Formula, Space group, Functional, "m*h,b [m_0]", "m*h,∥c [m_0]", Hole effective mass along a [m_0]
orthorhombic BaY₂CoO₅, "Pnma, orthorhombic", r²SCAN+U, 2.6, 27, 43